DFT results

Within LDA, LaInSi2 in P-3m1, No. 164 is found to have a density of states within about 0.2 eV of the Fermi level of 0.312 states/eV per atom.
Within HSE06, Ti2CoAl3 in R-3m, No. 166 (P = 2 GPa) is found to have a density of states within about 0.2 eV of the Fermi level of 0.518 states/eV per atom.
Within HSE12s, MgHfPtZn in F-43m, No. 216 (biaxially strained by +1.5% in the (001) plane) is found to have a density of states within about 0.2 eV of the Fermi level of 0.376 states/eV per atom, a mean Fermi velocity of 5.057 10⁵ m/s, an energy relative to the unstrained cell of 2.775 meV/atom and a mean in-plane stress, positive in tension of 1.857 GPa.
Within r²SCAN, CaLuNi2As2 in P-3m1, No. 164 is found to have a density of states within about 0.2 eV of the Fermi level of 0.407 states/eV per atom, a Drude plasma energy (mean over directions) of 3.625 eV, a Drude plasma energy (in the basal plane) of 4.428 eV, a Drude plasma energy (along c) of 0.460 eV, a resistivity times mean free path, ρλ (mean over directions) of 23.48 10⁻¹⁶ Ω m² and a resistivity times mean free path, ρλ (in the basal plane) of 15.73 10⁻¹⁶ Ω m².
Within PBEsol, HfCuSi2 in P4/nmm, No. 129 (biaxially strained by -1.2% in the (001) plane) is found to have a density of states within about 0.2 eV of the Fermi level of 0.385 states/eV per atom, an energy relative to the unstrained cell of 3.264 meV/atom and a mean in-plane stress, positive in tension of -3.166 GPa.
Nb5Ag in Cmmm, No. 65 was studied in r²SCAN, where its density of states within about 0.2 eV of the Fermi level equals 0.931 states/eV per atom.
FeSb2 in I4/mcm, No. 140 was studied in TM, where its density of states within about 0.2 eV of the Fermi level equals 0.599 states/eV per atom, its spin polarisation near the Fermi level equals -18.98 % and its largest spin moment on one atom equals 2.285 μB.
Within r2SCAN+SOC, RhPtAl2 in Cmmm, No. 65 is found to have a density of states within about 0.2 eV of the Fermi level of 0.287 states/eV per atom and a mean Fermi velocity of 7.730 10⁵ m/s.
Sc3As2S in P-3m1, No. 164 (biaxially strained by +1.2% in the (0001) plane) was studied in HSE06, where its density of states within about 0.2 eV of the Fermi level equals 0.252 states/eV per atom, its energy relative to the unstrained cell equals 3.217 meV/atom and its mean in-plane stress, positive in tension equals 2.127 GPa.
Within rev-vdW-DF2, PtRuNi2Si2 in P4mm, No. 99 is found to have a density of states within about 0.2 eV of the Fermi level of 0.738 states/eV per atom.
CaGe in Cmcm was studied in HSE06, where its density of states within about 0.2 eV of the Fermi level equals 0.297 states/eV per atom and its mean Fermi velocity equals 4.170 10⁵ m/s.
Within revTPSS, Ca2PdCu in Fm-3m is found to have a density of states within about 0.2 eV of the Fermi level of 0.463 states/eV per atom and a mean Fermi velocity of 6.736 10⁵ m/s.
Within PBEsol, LaTi2Zn4 in I4/mmm is found to have a density of states within about 0.2 eV of the Fermi level of 0.663 states/eV per atom, a shear modulus (Hill average) of 62.07 GPa, a Young's modulus (Hill average) of 152.9 GPa, an elastic constant C11 of 173.8 GPa, an elastic constant C12 of 59.53 GPa and an elastic constant C13 of 51.36 GPa.
SrRu2GeAs in I4mm was studied in r²SCAN, where its density of states within about 0.2 eV of the Fermi level equals 0.483 states/eV per atom.
Within HSE12, NiAg2Sn2 in P-6m2, No. 187 (in the NiCu2Sn2 lattice) is found to have a density of states within about 0.2 eV of the Fermi level of 0.167 states/eV per atom.
VCu7 in Fm-3m, No. 225 was studied in HSE06, where its density of states within about 0.2 eV of the Fermi level equals 0.324 states/eV per atom, its spin polarisation near the Fermi level equals -8.26 %, its shear modulus (Hill average) equals 44.82 GPa, its Young's modulus (Hill average) equals 119.5 GPa, its elastic constant C11 equals 147.4 GPa and its elastic constant C12 equals 104.6 GPa.